DFT results

PBE+U gives EuNi2Ge3 in I4/mmm a maximum spin magnetic moment on a single atom of 6.690 μ_B.
PW91 gives NbW3CrN5 in P3m1 (remark: doubtful) a maximum spin magnetic moment on a single atom of 0.507 μ_B.
HSE06 gives TiCrO4 in Pmn2_1 (sheared by +1.5% between the [010] and [001] axes) a maximum spin magnetic moment on a single atom of 1.737 μ_B.
PBE gives MnZnS2 in P-3m1 (lattice parameters set to MnZnSe2 values) a maximum spin magnetic moment on a single atom of 4.371 μ_B.
rVV10 predicts that VFeP2S6 in C2 (+2% (001) biaxial strain, out-of-plane dimension fixed) has a maximum spin magnetic moment on a single atom of 3.023 μ_B, an energy relative to the unstrained structure of 7.113 meV/atom and a mean biaxial stress (tension positive) of 2.813 GPa.
PBE gives Mn8Co13Ga2C6 in Fm-3m a maximum spin magnetic moment on a single atom of 1.750 μ_B.
r2SCAN gives Ca3Co2Si4O14 in Cm a maximum spin magnetic moment on a single atom of 3.030 μ_B.
HSE06 predicts that Mn2SSe in P-6m2 (under an applied pressure of 4 GPa) has a maximum spin magnetic moment on a single atom of 3.761 μ_B.
rVV10 gives CuH4CoO4 in P-1 (+1.6% [100] uniaxial strain, lateral dimensions fixed) a maximum spin magnetic moment on a single atom of 2.543 μ_B, an energy relative to the unstrained structure of 0.614 meV/atom and a σ (uniaxial, tension positive) of 1.496 GPa.
PBE gives Mn2HfTiO6 in R3 a maximum spin magnetic moment on a single atom of 4.293 μ_B.
PBE+U predicts that Ti2VNb6O21 in Cm has a maximum spin magnetic moment on a single atom of 1.040 μ_B.
PBE+U predicts that V7SnO12 in P1 has a maximum spin magnetic moment on a single atom of 1.910 μ_B.